Simulation summary

According to DFT-HSE06, nitrogen incorporated on the oxygen sublattice (site 4 of 4) in Ba2O9V5 in P4/mmm, #123 (on 1 of 18 sublattice sites) has a density of states within about 0.4 eV of the Fermi level of 0.141 states/eV per atom.

At the DFT-HSE06 level, the (100) surface of Mn3Co4Ga in I4/mmm (9.9 Å film) shows a net magnetic moment of 2.19 μB per atom.

At the TASK level, a 2D slab of H4IP in P4/nmm, #129 (3-layer) shows an electron affinity of 2.57 eV.

According to DFT-HSE06, Au8GeO8Si in P-4, #81 has a theoretical band gap of 1.53 eV.

At the rev-vdW-DF2 level, BiGaSr(110) surface in Pnma, #62 (film 8.4 angstroms in thickness) (remark: doubtful: it includes the strain energy of another functional's geometry) shows a surface energy of 0.57 J/m².

According to SevenNet-l3i5 (machine-learned potential), the neutral calcium self-interstitial in Ca2Ga4NiRh3 in P-4m2, #115 (30-site supercell, all Δμ = 0 relative to the elemental phases) has a formation energy of 1.80 eV.

At the DFT-r2SCAN level, GeLa3S2(11-20) surface in P-3m1, #164 (film 8.5 angstroms in thickness) shows a work function of 2.84 eV.

At the DFT-HSE06 level, ordered AlAs0.5Sb0.5(11-20) surface in P3m1, #156 (film 10.4 angstroms in thickness) shows a theoretical smallest direct gap of 1.856 eV.

At the DFT-r2SCAN level, AuO2Y in P63/mmc, #194 shows a formation energy of -2.50 eV per atom.

At the DFT-PBEsol level, erbium incorporated on the ruthenium sublattice in CsCl-type RuTi (on 1 of 16 sublattice sites) shows a lattice constant a of 3.068 Å, a mean distance from the doped site to its 8 nearest neighbours of 2.749 Å and a change in volume per atom of 2.161 %.

At the rev-vdW-DF2 level, Au7Pd5(100) surface in C2/m, #12 (film 6.4 angstroms in thickness) shows a work function of 5.43 eV.

According to vdW-DF-C09, a neutral aluminum vacancy in AlCaMg in C2/m, #12 (supercell of 36 atoms) has a density of states within about 0.4 eV of the Fermi level of 0.574 states/eV per atom.

At the DFT-PBEsol level, Ag7Cu in Cmmm, #65 (remark: without LO-TO splitting) shows a highest zone-center phonon frequency of 185 cm⁻¹.

According to DFT-r2SCAN, AlInMg(100) surface in P4/nmm, #129 (film 10.8 angstroms in thickness) has a surface energy of 0.63 J/m².

At the SevenNet-l3i5 (machine-learned potential) level, As2Co2FeTa in Pmc21, #26 shows a shear modulus (Hill average) of 48.94 GPa, a Young's modulus (Hill average) of 134.0 GPa, a highest zone-centre vibration of the computed cell of 326.4 cm⁻¹, a Poisson's ratio (Hill average) of 0.369, a longitudinal speed of sound in a polycrystal of 4.742 km/s and a transverse speed of sound in a polycrystal of 2.159 km/s.

At the DFT-PBEsol level, Cu3InSe4(100) surface in I-42m, #121 (film 8.4 angstroms in thickness) shows a surface energy of 0.72 J/m².